Simulation summary

Formula	Symmetry	Case	Functional	Remark	Result
W4Ru3Co	Fmmm	-	DFT (r2SCAN)	-	lattice constant a 5.501 Å; lattice constant b 5.509 Å; lattice constant c 15.14 Å; density 15.89 g/cm³; mean distance to the nearest neighbour 2.700 Å; mean distance from Co to its 12 nearest neighbours 2.708 Å
La3Pd2CuIn3	No. 157	neutral Pd-on-In antisite defect (Pd(In)), 27-atom cell, chemical potentials of the pure elements	hybrid DFT (HSE06)	doubtful: it includes the strain energy of another functional's geometry	defect formation energy 0.00 eV